First-principles data

According to r2SCAN+U, Sr6YCr(BO3)6 in R-3 has a quadrupole coupling size (B) of 2.62 MHz and a highest NQR line (B) of 1.32 MHz.